{"compound": "rhombohedral NaAg(NO₃)₂", "space_group": "R3̄", "method": "r²SCAN+rVV10", "formation energy from the elements [eV atom⁻¹]": -0.69}